Within DFT-r2SCAN, Y$_{4}$Mg$_{3}$Pd in P4/mmm, No. 123 is found to have a maximum ρλ over the transport axes of 21.8 ×10⁻¹⁶ Ω m².
Within DFT-r2SCAN, Ti$_{2}$MoRh in P4/mmm, No. 123 is found to have a maximum ρλ over the transport axes of 12.6 ×10⁻¹⁶ Ω m².
Within DFT-r2SCAN, Ti$_{2}$RhPt in P4/mmm, No. 123 is found to have a maximum ρλ over the transport axes of 10.7 ×10⁻¹⁶ Ω m².
Ta$_{2}$CoP in P2$_{1}$/m, No. 11 was studied in DFT-r2SCAN, where its maximum ρλ over the transport axes equals 27.7 ×10⁻¹⁶ Ω m² and its current spin polarisation P equals 24 %.
Ti$_{5}$RhIr$_{6}$ in Immm, No. 71 was studied in DFT-r2SCAN, where its maximum ρλ over the transport axes equals 43.5 ×10⁻¹⁶ Ω m².
Within DFT-r2SCAN, Mo$_{2}$Ni$_{3}$Pt$_{4}$ in C2/m, No. 12 is found to have a maximum ρλ over the transport axes of 24.3 ×10⁻¹⁶ Ω m².
ZrCo2RuB in P4/mmm was studied in DFT-r2SCAN, where its maximum ρλ over the transport axes equals 29.5 ×10⁻¹⁶ Ω m².
Fe$_{2}$NbTe$_{3}$ in P2$_{1}$/m, No. 11 was studied in r2SCAN+rVV10, where its maximum ρλ over the transport axes equals 357 ×10⁻¹⁶ Ω m² and its current spin polarisation P equals 12 %.
Within DFT-r2SCAN, VCr$_{6}$Mn$_{2}$ in C2/m, No. 12 is found to have a maximum ρλ over the transport axes of 41.2 ×10⁻¹⁶ Ω m².
Within r2SCAN+rVV10, Ta$_{4}$Pd$_{3}$S$_{16}$ in C2/m, No. 12 is found to have a maximum ρλ over the transport axes of 877 ×10⁻¹⁶ Ω m².
Sc$_{3}$Cu$_{4}$Sn$_{4}$ in Immm, No. 71 was studied in DFT-r2SCAN, where its maximum ρλ over the transport axes equals 55.1 ×10⁻¹⁶ Ω m².
Within DFT-r2SCAN, Ti$_{5}$C$_{4}$O in Immm, No. 71 is found to have a maximum ρλ over the transport axes of 28.6 ×10⁻¹⁶ Ω m².
TaFe$_{2}$Pd$_{8}$ in C2/m, No. 12 was studied in DFT-r2SCAN, where its maximum ρλ over the transport axes equals 22.5 ×10⁻¹⁶ Ω m² and its current spin polarisation P equals 27 %.
Within DFT-r2SCAN, CaLa$_{3}$ in P4/mmm, No. 123 is found to have a maximum ρλ over the transport axes of 32.5 ×10⁻¹⁶ Ω m².
Sc$_{3}$MnZn$_{2}$ in P4/mmm, No. 123 was studied in DFT-r2SCAN, where its maximum ρλ over the transport axes equals 36.0 ×10⁻¹⁶ Ω m².
Within DFT-r2SCAN, ordered Hf$_{0.5}$Zr$_{0.5}$Rh$_{2}$Zn in P4/mmm, No. 123 is found to have a maximum ρλ over the transport axes of 35.7 ×10⁻¹⁶ Ω m².
Mg2ZnIn8 in P4/mmm was studied in DFT-r2SCAN, where its maximum ρλ over the transport axes equals 11.6 ×10⁻¹⁶ Ω m².
Within DFT-r2SCAN, ScCuAu4Al2 in R-3m is found to have a maximum ρλ over the transport axes of 13.2 ×10⁻¹⁶ Ω m².
Sc2PdO in C2/m was studied in DFT-r2SCAN, where its maximum ρλ over the transport axes equals 34.0 ×10⁻¹⁶ Ω m².
La$_{6}$PdSn$_{2}$ in P$\bar{6}$2m, No. 189 was studied in DFT-r2SCAN, where its maximum ρλ over the transport axes equals 63.2 ×10⁻¹⁶ Ω m².
Within DFT-r2SCAN, Hf$_{2}$ZrMn in P4/mmm, No. 123 is found to have a maximum ρλ over the transport axes of 34.4 ×10⁻¹⁶ Ω m².
ordered Sr$_{0.7}$Ca$_{0.3}$ in C2/m, No. 12 was studied in DFT-r2SCAN, where its maximum ρλ over the transport axes equals 74.4 ×10⁻¹⁶ Ω m².
Zr$_{8}$Si in I4/mmm, No. 139 was studied in DFT-r2SCAN, where its maximum ρλ over the transport axes equals 17.5 ×10⁻¹⁶ Ω m².
Within DFT-r2SCAN, TaMoB$_{2}$ in Amm2, No. 38 is found to have a maximum ρλ over the transport axes of 12.2 ×10⁻¹⁶ Ω m².
Y2Pd6Ge in P-3m1 was studied in DFT-r2SCAN, where its maximum ρλ over the transport axes equals 31.8 ×10⁻¹⁶ Ω m².
YMg$_{9}$Pd$_{3}$ in C2/m, No. 12 was studied in DFT-r2SCAN, where its maximum ρλ over the transport axes equals 18.7 ×10⁻¹⁶ Ω m².
Within DFT-r2SCAN, CaNi$_{3}$As$_{2}$ in C2/m, No. 12 is found to have a maximum ρλ over the transport axes of 22.8 ×10⁻¹⁶ Ω m².
Within DFT-r2SCAN, Ca$_{2}$Au$_{7}$Ga in P$\bar{4}$m2, No. 115 is found to have a maximum ρλ over the transport axes of 20.4 ×10⁻¹⁶ Ω m².
Within DFT-r2SCAN, WRu3 in I4/mmm is found to have a maximum ρλ over the transport axes of 6.38 ×10⁻¹⁶ Ω m².
Within DFT-r2SCAN, LaNiSn in C2/m, No. 12 is found to have a maximum ρλ over the transport axes of 18.7 ×10⁻¹⁶ Ω m².
Co$_{2}$CrGe in P4/mmm, No. 123 was studied in DFT-r2SCAN, where its maximum ρλ over the transport axes equals 26.3 ×10⁻¹⁶ Ω m² and its current spin polarisation P equals 96 %.
Within DFT-r2SCAN, Sr$_{2}$Zn$_{5}$Sn in Cmcm, No. 63 is found to have a maximum ρλ over the transport axes of 28.9 ×10⁻¹⁶ Ω m².